Calculated properties

Within r²SCAN, hexagonal Ag₅Sn (P6̄2m, no. 189) (remark: without LO-TO splitting) is found to have an ω_max(Γ) of 154 cm-1.